According to PBEsol, Ni (Fm-3m, cubic) has a mean density of states in a window of roughly ±0.2 eV centred on EF of 1.659 states/eV per atom, an avg. Fermi velocity vF of 2.848 10⁵ m/s, a spin polarization ratio near the Fermi energy of -79.52 %, an arithmetic mean of the Voigt and Reuss shear moduli of 106.9 GPa, an isotropic Young's modulus in the Voigt–Reuss–Hill (VRH) scheme of 277.2 GPa and an elastic stiffness constant C11 of 315.9 GPa. Measurements on Ni (Fm-3m) find a shear modulus of 78 GPa (approximate), a Young's modulus of 210 GPa (298 K) and a C11 of 250 GPa (rounded values).
At the r²SCAN level, cubic Laves phase LuAl2 (Fd-3m, cubic) (lattice fixed to that of ScAl2) shows a mean density of states in a window of roughly ±0.2 eV centred on EF of 0.527 states/eV per atom, an arithmetic mean of the Voigt and Reuss shear moduli of 83.97 GPa, an isotropic Young's modulus in the Voigt–Reuss–Hill (VRH) scheme of 202.2 GPa, an elastic stiffness constant C11 of 242.2 GPa, an elastic stiffness constant C12 of 49.85 GPa and an elastic stiffness constant C44 of 76.70 GPa.